Simulation summary

Q: What does r2SCAN give for Co₃Pt₅ intermetallic [Cmmm, No. 65]?
A: The states at the Fermi level per eV per atom of its element (Co 3d) is 0.71 and the states at the Fermi level per eV per atom of its element (Pt 5d) is 0.43.

Q: What does r²SCAN + spin-orbit coupling give for TiFeNi2 [P4/mmm]?
A: The orbital moments (spins along c, Fe) is 0.049 μB, the orbital moments (spins along c, Ni) is 0.019 μB, the orbital moments (spins along a, Fe) is 0.044 μB and the orbital moments (spins along a, Ni) is 0.018 μB.

Q: What does r²SCAN+rVV10 give for the 197Au Mössbauer spectrum of Na2BiAuCl6 [P1]?
A: The quadrupole splitting (Au) is -3.73 mm/s, the field gradient Vzz (Au) is -34.8 ×10²¹ V/m² and the field gradient's asymmetry (Au) is 0.24.

Q: What does r²SCAN + spin-orbit coupling give for the yttrium iron cobalt boride YFe₃CoB [P6/mmm, No. 191]?
A: The orbital moments (spins along c, Fe) is 0.047 μB and the orbital moments (spins along a, Fe) is 0.045 μB.

Task: estimate the r2SCAN result for the titanium telluride Ti₃Te₄ [C2/m, No. 12].
Answer: Curie temperature 113 K

Task: estimate the r²SCAN+U result for SrFe(CO₃)₂ [P1̄, No. 2].
Answer: electron density of states mass 2.8 m_e, effective density of conduction states at 300 K 1.2e+20 per cm³, hole density of states mass 32 m_e and effective density of valence states at 300 K 4.5e+21 per cm³

Task: estimate the r²SCAN + spin-orbit coupling result for YScMn₂Si₂C [Cm, No. 8].
Answer: magnetic anisotropy constant 0.15 MJ/m³ and magnetic anisotropy energy 0.052 meV per magnetic atom

Q: What does r²SCAN+rVV10 give for the 197Au Mössbauer spectrum of C7H8AuBrN2 [P-1]?
A: The quadrupole splitting (Au) is -6.52 mm/s, the field gradient Vzz (Au) is -61.3 ×10²¹ V/m² and the field gradient's asymmetry (Au) is 0.13.

Task: estimate the r²SCAN + spin-orbit coupling result for electrons in MgSb4Te7 [P-3m1] (remark: The undoped crystal's own electrons and holes change the coefficient by 10 μV/K or more up to 10¹⁸ per cm³ at 300 K, up to 10¹⁹ at 600 K and up to 10¹⁹ at 900 K, and the second set's often at heavier doping and lower temperature too. Those values hang on the gap, and on giving electrons and holes the same relaxation time. r2SCAN can close a real gap. HSE06 gives these bands a gap of 0.12 eV).
Answer: Seebeck coefficient at 300 K (doping 1e+20 per cm³) -34 μV/K

Q: What does r2SCAN give for WNiPt intermetallic [Imm2, No. 44]?
A: The field gradient Vzz (Pt) is -2.27 ×10²¹ V/m² and the field gradient's asymmetry (Pt) is 0.96.

Task: estimate the HSE06 result for the potassium titanium vanadium oxide K₃TiV₂O₈ [C2/m, No. 12].
Answer: sizes of the largest moments within atomic spheres (Ti) 0.64 μB

Q: What does r²SCAN + spin-orbit coupling give for CeMg₂Ni₉ intermetallic [R3̄m, No. 166]?
A: The magnetic anisotropy constant is -0.46 MJ/m³ and the magnetic anisotropy energy is -0.045 meV per magnetic atom.